compound	symmetry	system	method	remark	density of states within about 0.4 eV of the Fermi energy [states/eV per atom]
diamond-cubic germanium	Fd-3m	neutral F_i, 32 atoms per supercell	PBE+D3(BJ)	-	0.114
1T-titanium disulphide	P-3m1	biaxially strained by +1.5% in the (0001) plane	GFN1-xTB (tight binding)	doubtful: it relaxed to a cell whose proportions differ from the given one's by over 8%	0.535